{"compound": "Ni(iPr-dad) adsorbed on Al-terminated NiAl(100)", "system": "iPr-dad: 1,4-diisopropyl-1,4-diazabutadiene", "method": "rev-vdW-DF2", "remark": "this method missed its lab check", "formation energy (against Ni(s), CH4(g), NH3(g) and H2(g)) [eV]": 4.29}
{"compound": "titanium(IV) carbide (TiC)", "space_group": "Fm-3m", "system": "neutral V_Ti, chemical-potential range limited by precipitation of the pure elements or by vacancies forming spontaneously, without other compounds as competing phases", "method": "DFT-r2SCAN", "remark": "not checked against measurements; the vacancy reconstructs", "formation energy (Ti-rich) [eV]": 5.12, "formation energy (C-rich) [eV]": 4.32}
{"compound": "an O vacancy near the interface of Al2O3 on As-terminated In0.5Ga0.5As(001)", "system": "1.3 Å into the amorphous Al2O3 from interface 2, the lower As-terminated (001) face of In0.5Ga0.5As against Al2O3, at a site bonded to 3 Al, Fermi level at the VBM of In0.5Ga0.5As, against O2 molecules", "method": "HISS", "remark": "one site in one model; includes a wider rearrangement of the stack; not checked against measurements", "formation energy (charge +1) [eV]": 6.18}
{"compound": "Al(hfac)(CH3) adsorbed on Al/Cu-terminated η2-CuAl(001) (axes b < c < a)", "system": "hfac: hexafluoroacetylacetonate", "method": "rev-vdW-DF2", "remark": "this method missed its lab check", "formation energy (against Al(s), CH4(g), H2O(g), HF(g) and H2(g)) [eV]": 5.80}
{"compound": "SiBrCl on the Sc/Si-terminated ScSi(010) surface (c < a < b setting)", "method": "optB88-vdW//rev-vdW-DF2", "remark": "the same calculation in rev-vdW-DF2 missed its lab check; some starts fell apart, so it may be short-lived", "formation energy (against HCl(g), SiH4(g), HBr(g) and H2(g)) [eV]": -3.63}
{"compound": "SiH2CH3 on Si-terminated Mo3Si(110) with 8.9 preadsorbed Si atoms per nm²", "system": "slab area 1.35 × 10⁻¹⁴ cm² per cell", "method": "RPBE//rev-vdW-DF2", "remark": "the same calculation in rev-vdW-DF2 missed its lab check on clean surfaces", "formation energy (against CH4(g), SiH4(g) and H2(g)) [eV]": -0.07, "change in adsorption energy from the clean surface (positive if weaker) [eV]": 0.33}
{"compound": "Zr(CH3O)(MeCp)2(CH2) adsorbed on Al-terminated D023-ZrAl3(110)", "method": "rev-vdW-DF2", "remark": "this method missed its lab check", "formation energy (against Zr(s), CH4(g), H2O(g) and H2(g)) [eV]": 9.46}
{"compound": "indium on the silicon site near the interface of a-SiO2 on a-InGaZnO4", "system": "0.3 Å into the amorphous SiO2 from interface 2, at a site bonded to 4 O, Fermi level at the VBM of amorphous InGaZnO4, against tetragonal In and Si", "method": "DFT-r2SCAN", "remark": "one site in one model; not checked against measurements", "formation energy (charge 0) [eV]": 6.10, "formation energy (charge -1) [eV]": 6.20}
{"compound": "Ti on Hf's site near the interface of amorphous HfO2 on amorphous InGaZn4O7", "system": "0.7 Å into the amorphous HfO2 from interface 1, at a site bonded to 5 O, Fermi level at the VBM of amorphous InGaZn4O7, against hcp Ti and hcp Hf", "method": "DFT-HSE06", "remark": "one site in one model; a hybrid's energy for a metal is a doubtful reference; not checked against measurements", "formation energy (charge 0) [eV]": 0.72}
{"compound": "O vacancy near the interface of Al2O3/SiO2 on the Si(001) substrate", "system": "0.9 Å into the amorphous SiO2 from interface 4, the lower (001) face of Si against SiO2, at a site bonded to 2 Si, Fermi level at the VBM of Si, against O2 molecules", "method": "DFT-HSE06", "remark": "one site in one model; not checked against measurements", "formation energy (charge 0) [eV]": 5.15}
{"compound": "O vacancy near the SiO2/Si0.75Ge0.25(110) interface, with Si0.75Ge0.25 strained to Si", "system": "depth 2.4 Å in a-SiO2 from interface 1, 2-fold Si-coordinated site, E_F = E_V(Si0.75Ge0.25), O2 molecule as reference", "method": "HISS", "remark": "one site in one model; not converged with the cell's size; not checked against measurements", "formation energy (charge +2) [eV]": 8.06}
{"compound": "Al(CH3)2 adsorbate on the CoAl(110) slab with mixed Al–Co termination and a pre-existing adlayer of 6.6 CH3 units per nm²", "system": "slab area 0.91 × 10⁻¹⁴ cm² per cell", "method": "r2SCAN+rVV10//rev-vdW-DF2", "remark": "the same calculation in rev-vdW-DF2 missed its lab check on clean surfaces; the layer rearranges into a higher form than its reference, and a lower one may exist; an adsorbed state may be short-lived; the slab's lower magnetic state isn't used", "formation energy (against Al(s), CH4(g) and H2(g)) [eV]": 0.63, "change in adsorption energy from the clean surface (positive if weaker) [eV]": 0.66}
{"compound": "O_i near the a-HfO2/a-InGaZnO4 interface", "system": "0.8 Å into the amorphous InGaZnO4 from interface 2, bonded to 1 Hf + 1 In + 1 O at charge +1, bonded to 1 Ga + 2 Hf at charge -2, Fermi level at the VBM of amorphous InGaZnO4, against O2 molecules", "method": "DFT-HSE06", "remark": "one site in one model; includes a wider rearrangement of the stack; the defect moves or rebonds away from this site; its depth differs with its charge; not checked against measurements", "formation energy (charge -1) [eV]": 3.86}
{"compound": "O_i defect in amorphous In-Ga-Zn oxide, cation ratio In:Ga:Zn = 4:2:3", "system": "at a site where it rests at charge 0 as a peroxide ion, with O bonded to In at 2.14 Å, In at 2.25 Å, In at 2.34 Å, and O bonded to In at 2.15 Å, Fermi level at the conduction band minimum, against ½O2", "method": "DFT-HSE06", "remark": "a learned potential made the glass; not checked against measurements, and a related check on crystals missed; one site in one model; includes a lasting rearrangement of the glass", "formation energy (charge -2) [eV]": -0.31}
{"compound": "O_i in amorphous InGaZnO4 generated with a cooling rate of 270 K/ps", "system": "at a site where it rests at charge 0 as a peroxide ion, with O bonded to In at 2.15 Å, In at 2.21 Å, Zn at 2.36 Å, and O bonded to Zn at 1.99 Å, Zn at 2.12 Å, Fermi level at the conduction band minimum, against ½O2", "method": "DFT-r2SCAN", "remark": "a learned potential made the glass; not checked against measurements, and a related check on crystals missed; one site in one model", "formation energy (charge 0) [eV]": 0.50, "formation energy (charge -2) [eV]": -0.98}
{"compound": "Cl_O defect in a-In-Ga-O (In/Ga = 1/5)", "system": "mean over sites, E_F = E_c, versus ½Cl2 and ½O2", "method": "DD-PBE0", "remark": "a learned potential made the glass; not checked against measurements; some of its traps are shallow in r2SCAN, and may ionise in a larger cell", "formation energy (charge -1) [eV]": 3.04}
{"compound": "O interstitial defect in amorphous Ga2O3", "system": "mean over 4 sites with 4 Ga around the defect's anion, Fermi level at the conduction band minimum, against ½O2", "method": "DFT-HSE06", "remark": "a learned potential made the glass; not checked against measurements, and a related check on crystals missed", "formation energy (charge -2) [eV]": -2.17}
{"compound": "CH2 adsorbed on Mo(110) precovered with 1.8 CH2CHCHCH2 per nm²", "system": "1.12 nm² cell", "method": "rev-vdW-DF2", "remark": "this method missed its lab check on clean surfaces; the layer has a lower arrangement that the search missed", "formation energy (against CH4(g) and H2(g)) [eV]": 0.25, "change in adsorption energy from the clean surface (positive if weaker) [eV]": 0.00}
{"compound": "CH2OH adsorbed on the MeCp-precovered Ir(211) surface (1.6 MeCp/nm²)", "system": "slab area 1.82 × 10⁻¹⁴ cm² per cell", "method": "optB88-vdW//rev-vdW-DF2", "remark": "the same calculation in rev-vdW-DF2 missed its lab check on clean surfaces", "formation energy (against CH4(g), H2O(g) and H2(g)) [eV]": 0.47}
{"compound": "adsorbed CH3CNCH2 on θ-CuAl2(101) with mixed Al/Cu termination", "method": "rev-vdW-DF2", "remark": "this method missed its lab check", "formation energy (against CH4(g), NH3(g) and H2(g)) [eV]": 3.19}
{"compound": "nitrogen on the oxygen site near the interface of a-Al2O3 on a-In3GaZn2O8", "system": "0.1 Å into the amorphous In3GaZn2O8 from interface 1, at a site bonded to 1 Al + 1 Ga + 1 In, Fermi level at the VBM of amorphous In3GaZn2O8, against N2 molecules and O2 molecules", "method": "HISS", "remark": "one site in one model; includes a wider rearrangement of the stack; an unsure charge correction; its depth differs with its charge; not checked against measurements", "formation energy (charge +3) [eV]": -3.33}
{"compound": "NbSi2", "space_group": "P6222", "system": "neutral Nb vacancy", "method": "RPBE on r2SCAN geometries", "remark": "not checked against measurements", "formation energy (against bulk Nb) [eV]": 3.58}
{"compound": "C2H5/Ru(0001) with 2.5 acac nm⁻² preadsorbed", "system": "1.59 nm² cell, acac: acetylacetonate", "method": "RPBE//rev-vdW-DF2", "remark": "the same calculation in rev-vdW-DF2 missed its lab check on clean surfaces", "formation energy (against CH4(g) and H2(g)) [eV]": 1.91}
{"compound": "near-interface P_In in an Al2O3/InP(001) stack with an In-terminated InP surface", "system": "0.9 Å into the InP from interface 1, the upper cation-terminated (001) face of InP against Al2O3, at a site bonded to 2 O + 2 P, Fermi level at the VBM of InP, against black P and tetragonal In", "method": "DFT-HSE06", "remark": "one site in one model; includes a wider rearrangement of the stack; not converged with the cell's size; a hybrid's energy for a metal is a doubtful reference; not checked against measurements", "formation energy (charge -1) [eV]": 2.25}